Simulation summary

r2SCAN+rVV10 predicts that YAlSe<sub>3</sub> (Cm) has a volume per atom of 26 Å3/atom.
r2SCAN meta-GGA predicts that Sr<sub>3</sub>OS<sub>2</sub> (C2/c) has a modulus of the sulfur nuclear quadrupole coupling e²Qq/h of 2.36 MHz and a frequency of the uppermost S NQR line of 1.20 MHz.